- ErRuNiSi2 (space group I-4m2): MACE-MPA-0 (machine-learned potential) volume 16 Å³ per atom
- ordered K1.5Rb0.5FCl (space group Pm): PBE+D3(BJ) volume 28 Å³ per atom
- PdPtSe2S2 (space group P-1): DFT (PBEsol) volume 21 Å³ per atom
- Cd4Mg2Zn2Se3Te5 (space group Pm): PET-OMat-S (machine-learned potential) volume 32 Å³ per atom
- Mn9Cu3CN2 (space group P-3m1): DFT (PBEsol) volume 11 Å³ per atom
- CaH4CdO4 (space group P2/m): PBE+D3(BJ) volume 10 Å³ per atom
- In2Ga2Al2Sb5As (space group Pm): PET-OMat-S+D3(BJ) (machine-learned potential) volume 30 Å³ per atom
- GeSiN2O (space group Cc): DFT (PBEsol) volume 13 Å³ per atom